Calculated properties

| formula | space group | case | method | remark | result |
|---|---|---|---|---|---|
| Cd2PI | Pna21, no. 33 | - | r2SCAN | - | density 4.92 g/cm³; energy above competing phases -18 meV/atom; cohesive energy 2.10 eV/atom |
| TaCr2 | Fd-3m | (100) surface, no spin | r²SCAN+rVV10 | - | surface energy 4.0 J/m2 |
| Ba2Pd | I41/amd, no. 141 | (100) surface plane | PBEsol | - | surface energy 0.4 J/m2 |
| Y2H3F | Pn-3m, no. 224 | (111) surface plane | r2SCAN | - | surface energy 0.6 J/m2 |
| LiCu2TaS4 | P-42m, no. 111 | - | HSE06 | - | magnetic moment 0.0 μB/atom |
| antiperovskite Sr3SbN | Pm-3m | temperature: 600, bands: hse06, carriers: holes, doping: 19 | perturbation theory (r²SCAN) | - | electronic permittivity, as AMSET was given it 8.2 |
| Na3Cu2AuO6 | C2/m, no. 12 | temperature: 300 | r²SCAN+U | - | lattice thermal conductivity in its best direction at 300 K by the Boltzmann equation in r2SCAN+U 26.58 W/(m K); mean lattice thermal conductivity with one isotope of each element at 300 K by the Boltzmann equation in r2SCAN+U 11.65 W/(m K); share of the heat-carrying phonons' scattering that is by four-phonon collisions at 300 K by the Boltzmann equation in r2SCAN+U 15.1 %; free path beyond which half of the heat is carried at 300 K by the Boltzmann equation in r2SCAN+U 20.3 nm; lattice thermal conductivity along a at 300 K by the Boltzmann equation in r2SCAN+U 3.02 W/(m K); lattice thermal conductivity along b at 300 K by the Boltzmann equation in r2SCAN+U 26.58 W/(m K) |
| TlCuO | I-4m2, no. 119 | (103) surface plane | r²SCAN+U | may be polar | surface energy 0.3 J/m2 |
| Cs2TlSc(BO3)2 | P21, no. 4 | - | r2SCAN | - | volume 19 Å³/atom |
| WMoSe2S2 | Pm, no. 6 | (001) surface plane | r²SCAN+rVV10 | - | surface energy 0.2 J/m2 |
| Cs2CaGeCl6 | Fm-3m, no. 225 | gap: G0W0 | the Bethe-Salpeter equation (on r²SCAN's bands) | - | binding energy of the lowest singlet exciton by the Bethe-Salpeter equation 0.765 eV; height of the first bright exciton above the lowest singlet 0.000 meV; separation of the lowest singlet from the first that isn't dark 0.000 meV; total oscillator strength of the first bright exciton 5.69 per nm³; best-polarised oscillator strength of the first bright exciton 5.7 per nm³; height of the lowest singlet exciton above the lowest triplet 1072.2 meV |
| AlAsO4 (aluminium arsenate) | I-4, no. 82 | (100) surface plane | r2SCAN | - | surface energy 1.0 J/m2 |
| RbPaO3 | Pm-3m | temperature: 300 | r2SCAN | - | lattice thermal conductivity in its best direction at 300 K by the Boltzmann equation in r2SCAN 7.98 W/(m K); mean lattice thermal conductivity with one isotope of each element at 300 K by the Boltzmann equation in r2SCAN 8.01 W/(m K); share of the heat-carrying phonons' scattering that is by four-phonon collisions at 300 K by the Boltzmann equation in r2SCAN 13.7 %; free path beyond which half of the heat is carried at 300 K by the Boltzmann equation in r2SCAN 15.2 nm; lattice thermal conductivity along a at 300 K by the Boltzmann equation in r2SCAN 7.98 W/(m K); lattice thermal conductivity along b at 300 K by the Boltzmann equation in r2SCAN 7.98 W/(m K) |
| LiLaGaNbN4 | P31, no. 144 | - | HSE06 | - | theoretical least direct gap 3.75 eV; theoretical band gap with spin-orbit coupling 3.49 eV |
| BaOsIrB2 | Cccm | - | r2SCAN | - | formation energy -0.4 eV/atom |
| Ba3Zn2Ge4 | P-62m | - | r2SCAN | - | density 5.60 g/cm³; cohesive energy 3.35 eV/atom; states at Fermi level 0.373 per eV per atom |